## trigonal AlAu₂Cu₉ (space group P3̄m1)
HSE06 results
calculated band gap: 0.00 eV

## tetragonal SrCu₂O₂ (space group I4₁/amd), under uniaxial strain of +1.6% in the [110] direction, other dimensions fixed
PBEsol results
calculated band gap: 1.70 eV
measured: unstrained SrCu2O2 (tetragonal, I41/amd): optical gap = 3.3 eV (direct, approximate)

## CsBi2F7 (space group Cmmm), at 7.5 GPa
LDA results
calculated band gap: 3.65 eV

## orthorhombic MnFe₂ (space group Cmcm)
LDA results
calculated band gap: 0.00 eV